Simulation summary

- a free-standing (001) film of 2 cation layers cut from polar orthorhombic (Pca21) ZrO2, polar axis c, with 2 H2O taken up on each face per 27 Å² cell, faces named by its polarization as cut: r2SCAN+rVV10 (remark: not checked against measurements; the film left that phase as it relaxed, and what it became depends on the search) slab energy in excess of the bulk crystal and free H$_{2}$O at 0 K, divided by the total area of both surfaces -0.201 J/m2, E$_{form}$ from bulk monoclinic P21/c and free molecular H$_{2}$O at 0 K -133.0 meV per cation
- substrate-free HfO$_{2}$ film with a thickness of 8 cation layers, cut parallel to the (101) plane of the polar Pca21 crystal, c as the polar axis, O exchanged for F on the negative surface and F⁻ adsorbed on the positive surface, 1 of each per 1×2 cell of area 73 Å²: PBEsol on r2SCAN+rVV10 geometries (remark: not checked against measurements; includes the effect of the field from its faces' net charge) slab excess energy over the bulk crystal and isolated HF and H$_{2}$O at 0 K, divided by the combined area of both faces 1.463 J/m2, E$_{rel}$ w.r.t. bulk monoclinic P21/c, HF(g) and H$_{2}$O(g) at 0 K 475.5 meV per cation, reaction energy ΔE$_{r}$ of the bare film with HF, releasing H$_{2}$O, per pair of charges placed on the faces (negative if exothermic) -4.603 eV